DFT results

r2SCAN molecular dynamics gives the recoil ejection of HfBr from the surface of m-HfO2(001), bare and reconstructed, then with O replaced by 2 Br at 0.9 per nm² (kick along the outward normal to the group HfBr as a whole with ligands that it shared with its neighbours, which has 4 Hf-O and 1 Hf-Br bonds to the surface and whose Hf lies 1.93 Å below the highest atom, 1.06 nm² cell at 0 K, one trajectory after a recoil of 22.05 eV, the departing fragment being the kicked atoms with any ligands that hung on them, less any that have broken away) a sum of the atomic-sphere magnetic moments of the departing fragment at 14.1 fs of 0.00 μB, a sum of the atomic-sphere magnetic moments of the departing fragment at 27.67 fs of 0.00 μB, a sum of the atomic-sphere magnetic moments of the departing fragment at 41.62 fs of 0.00 μB, a sum of the atomic-sphere magnetic moments of the departing fragment at 58.37 fs of 0.00 μB, a sum of the atomic-sphere magnetic moments of the departing fragment at 74.09 fs of 0.00 μB and a sum of the atomic-sphere magnetic moments of the departing fragment at 94.82 fs of 0.00 μB.